First-principles data

According to non-spin-polarized r2SCAN+rVV10//rev-vdW-DF2, the reaction Al(CH3)* + H* → Al* + CH4* on IrAl(110) (remark: the same calculation in rev-vdW-DF2 missed its lab check; these minima needn't be the lowest) has a forward barrier from the local minimum just before the transition state of 1.978 eV and a reverse barrier from the local minimum just after the transition state of 0.875 eV.
According to non-spin-polarized r2SCAN+rVV10//rev-vdW-DF2 in VASP, the reaction CH3C(CH)CHC(CH2)CH2* + O* → CH3C(C)CHC(CH2)CH2* + OH* on the Ru(10-15) surface (remark: the same calculation in rev-vdW-DF2 missed its lab check; these minima needn't be the lowest) has a forward barrier from the local minimum just before the transition state of 0.561 eV and a reverse barrier from the local minimum just after the transition state of 0.956 eV.
At the non-spin-polarized r2SCAN+rVV10//rev-vdW-DF2 in VASP level, the reaction MoOF* → MoF* + O* on Mo(321) (remark: the same calculation in rev-vdW-DF2 missed its lab check; these minima needn't be the lowest) shows a forward barrier from the local minimum just before the transition state of 0.232 eV and a reverse barrier from the local minimum just after the transition state of 0.621 eV.
According to non-spin-polarized r2SCAN+rVV10//rev-vdW-DF2 in VASP, the dissociation of adsorbed CH3C(CH)OH into adsorbed CH3C(C)OH and H on Ir(211) (remark: the same calculation in rev-vdW-DF2 missed its lab check; these minima needn't be the lowest) has a forward barrier from the local minimum just before the transition state of 0.687 eV and a reverse barrier from the local minimum just after the transition state of 0.477 eV.